DFT results

We ran r2SCAN on the (100) surface of BaIr2BAs (I4mm) (9.9 Å film) and found that its electron work function is 3.67 eV.

We ran HSE06 on the (10-11) surface of PtAg (R-3m) (9.6 Å film) and found that its electron work function is 4.66 eV.

When NbCu2(1 0 0) (I4/mmm, #139) (film 5.4 angstroms in thickness) is calculated with HSE06, the electron work function is 4.21 eV.

We ran r2SCAN on the (010) surface of Ca3Zn4 (Immm) (6.6 Å film) and found that its electron work function is 3.13 eV.